Calculated properties

Task: estimate the rev-vdW-DF2//r²SCAN+rVV10 result for the reaction C6H6N* + H* → aniline at a full inhibitor layer of aniline (bound by aniline + OH* → C6H6N* + H2O; 4.9 per nm²) on hydroxylated wurtzite ZnO(0001), with 5.6 bridging OH per nm² (1.44 nm² cell) (remark: r2SCAN+rVV10 missed its lab check on layers' densities and losses; the polar slab has an unscreened field).
Answer: largest barrier from a minimum on the path itself 1.80 eV and desorption energy of the gaseous product 0.67 eV

Task: estimate the HSE06-D3(BJ)//r²SCAN+rVV10 result for the reaction C2H5O* → C2H4 + OH* at a full inhibitor layer of ethanol (bound by EtOH + OH* → C2H5O* + H2O; 5.7 per nm²) on wurtzite-structure (B4) CoO(0001) with 5.7 bridging OH per nm², standing in for the native oxide of cobalt (slab cell with a surface area of 1.40 nm²) (remark: r2SCAN+rVV10 missed its lab check on layers' densities and losses; the reference surface relaxed to a lower form).
Answer: largest barrier from a minimum on the path itself 2.08 eV and desorption energy of the gaseous product 0.61 eV